Simulation summary

| formula | space group | case | functional | remark | result |
|---|---|---|---|---|---|
| alpha-Ge | - | Br on a lattice site (BrGe), charge state +1, free-carrier scattering neglected | r2SCAN + T-matrix and Boltzmann transport | this method missed its lab check on dopants that give free carriers; rough, as its electronic state depends on the k-points; rough, as an atom is too loosely held to be harmonic | lattice thermal conductivity at 300 K for a defect concentration of 1 × 10¹⁷ cm⁻³ 60.2 W/m·K; 300 K lattice thermal conductivity at a defect density of 1E18 cm-3 58.6 W/m·K; κ_lat(300 K) at a defect concentration of 1×10¹⁹ cm⁻³ 49.6 W/m·K; κ_ph (T = 300 K, N_def = 1 × 10²⁰ cm⁻³) 28.0 W/m·K; κ_lat(300 K) at a defect concentration of 1×10²¹ cm⁻³ 9.92 W/m·K |
| cubic GaAs | - | substitutional Bi on the Ga site (BiGa), neutral, defect concentration 1 × 10²⁰ cm⁻³ | HSE06 (partly with r2SCAN force constants) + T-matrix and Boltzmann transport | the same calculation in r2SCAN missed its lab check; from a small supercell, whose images affect the defect strongly | LTC at 300 K with the defect modelled solely by its mass difference ΔM 26.4 W/m·K; κ_L (300 K, defect IFC perturbation only) 22.6 W/m·K |
| 4H-SiC | P6_3mc | substitutional F on the C site (FC), 4H polytype, off-center F on the hexagonal C site, charge state +1, free-carrier scattering neglected, directionally averaged | r2SCAN + T-matrix and Boltzmann transport | this method missed its lab check on dopants that give free carriers; the defect's scattering is probably a little low; rough, as it's largely extrapolated to long waves | κ_lat(300 K) at a defect concentration of 1×10²¹ cm⁻³ 65.2 W/m·K |
| monoclinic HfO2 | P21/c | V on Hf's site, charge +1, no free-carrier scattering, 1e20 defects/cm³, axes a < b < c | PBEsol (partly with r2SCAN force constants) + T-matrix and Boltzmann transport | the same calculation in r2SCAN missed its lab check on dopants that give free carriers; the defect's scattering is probably a little low; the host's anharmonic force constants fit less well than usual | κ_ph (∥ a, 300 K) 11.3 W/m·K; κ_ph (∥ b, T = 300 K) 12.7 W/m·K; κ_ph (⊥ ab, T = 300 K) 9.77 W/m·K |